First-principles data

Crystal & Space group & System & Theory & Remark & Result \\
\hline
YLa3Sb4 & #65 & - & r2SCAN & - & formation energy from the elements -1.49 eV/atom \\
AgNb & #129 & - & HISS & doubtful & mean magnitude of the group velocity on the Fermi surface 5.462 10⁵ m/s \\
C2NbMo3 & #164 & - & HSE06 & - & near-Fermi-level density of states (DOS, window half-width ≈ 0.4 eV) 0.346 states/eV per atom; mixing energy relative to CMo2 and CNb2 in the P-3m1 structure -31.11 meV per atom \\
TaW2Si6 & #69 & - & rMS-RPBEl & - & near-Fermi-level density of states (DOS, window half-width ≈ 0.2 eV) 0.257 states/eV per atom \\
Ga3InTe3S & #156 & +1% equibiaxial strain in (0001) & r2SCAN+D3(BJ) & - & lattice strain perpendicular to the (0001) planes -0.609 % \\
RbCsHCl & #160 & - & r2SCAN & doubtful & directionally averaged hole effective mass (harmonic mean) 6.693 m₀ \\
HgBe4S5 & I-4m2 & -3% uniaxial strain along [110] & HSE06 & - & calculated VBM–CBM gap 3.00 eV \\
GaInCr2O8 & #44 & lattice parameters set to Mo2InGaO8 values & r2SCAN & - & lowest zone-center optical phonon frequency (negative if imaginary) -310.4 1/cm \\